DFT results

| Formula | Case | Method | Remark | Vertical electron affinity [eV] |
|---|---|---|---|---|
| gaseous Fe(allyl) | name: (allyl)iron | B2GP-PLYP-D3(BJ)//ωB97X-D3(BJ) | not checked against measurements; a ground state's spin is unsure; this method's vertical and adiabatic electronic energies are in an impossible order, so at least one is poor | 0.64 |